Calculations on a magnesium-for-indium substitution (6-fold site) in In₃S₄ (I4₁/amd, #141) (1 in 12) with MACE-MPA-0 (machine-learned potential) (remark: doubtful) yield a ΔE_sub of -2.56 eV.
Calculations on a thin film exposing the (0001) face of Co₂Si₃ (about 9 Å thick) with PBEsol+DMFT yield a computed VBM–CBM gap of 0.00 eV.
With HSE, we obtain for the (1 1 0) surface of manganese mononitride (MnN) (I4/m, #87) (5.3 Å film) (remark: doubtful: it includes the strain energy of another functional's geometry) a surface energy σ of 0.77 J/m2.
With GGA-PBEsol, we obtain for a ruthenium-for-rhodium substitution in Ir₂RhGa₄ (I4/mmm, #139) (1 in 4) a N(E) within ~0.4 eV of EF of 0.418 states/eV per atom.